DFT results

In the lab, AgI (P63mc) shows a formation enthalpy of -61.8 kJ/mol (iodargyrite, 298 K). We ran PBE0 on β-AgI (space group P6$_{3}$mc, no. 186) and found that its formation energy from the elements is -0.43 eV atom⁻¹.